compound; symmetry; case; functional; remark; formation energy [eV]
RuNi3Si4; No. 146; neutral nickel antisite on the silicon site (next to 5 Ni, 2 Ru and 6 Si), vs. pure elements, 32 atoms/cell; vdW-DF2; doubtful: it includes the strain energy of another functional's geometry; -1.03
Ca3Au8Sn3; No. 2; neutral oxygen at an interstitial site, vs. pure elements, 28 atoms/cell; HSE06; doubtful: it includes the strain energy of another functional's geometry; -1.84
In3Ga3PSb5; No. 25; neutral phosphorus antisite on the antimony site (site 1 of 3), vs. pure elements, 24 atoms/cell; SevenNet-0 (machine-learned potential); -; -0.13
Mg5P8; No. 12; neutral missing phosphorus atom (site 3 of 3), P-rich limit, 26-atom supercell; r²SCAN; -; 1.72